crystal & system & functional & remark & segregation-induced change in ideal GB tensile strength relative to the clean GB [%] \\
\hline
Ge substituting for Cu at the Σ5 (310)[001] symmetric tilt grain boundary in fcc Cu & one Ge atom per 0.20 nm² of boundary, pulled along its normal at 0 K with the lateral lattice held, 40-site bicrystal 3.6 Å across at its narrowest with boundaries 12 Å apart & r2SCAN & not checked against measurements & -21.0 \\